crystal; space group; system; method; average electron effective mass [m0]; experiment
ordered Mg0.5Zn0.5O; #160; (10-10) biaxial strain, ε∥ = -2.25%, ε⊥ = 0; PBEsol; 0.25; -
ordered PbS0.5Se0.5; #11; under uniaxial strain of -1.2% in the [001] direction; PBE; 0.14; -
InF3 (indium trifluoride); #221; -; PBE; 0.40; -
wurtzite magnesium monoxide; #186; 4.5 GPa; PBEsol+D3; 0.35; -
wurtzite copper monochloride; -; under uniaxial strain of -0.8% in the [1-100] direction; LDA; 0.18; unstrained CuCl (cubic (Td), F-43m): electron mass 0.4 m_e (single crystal)
KLiH2Te2; #6; -; PBE; 0.53; -
BaB2ZrO6; #148; -1% (0001) biaxial strain; PW91; 1.61; -
4H-carborundum; -; under uniaxial strain of +3% in the [0001] direction; GFN1-xTB (tight binding); 0.53; unstrained SiC (4H, P63mc): electron mass 0.36 m_e (conductivity)
AlB2N3; #155; 2 GPa; r2SCAN+rVV10; 0.62; -
chalcopyrite lithium gallium ditelluride; -; -; PBEsol; 0.22; -
Y2Si2O7; P21/m; -; PBEsol; 0.48; -
Sr2InVO6; #225; -; PW91; 2.07; -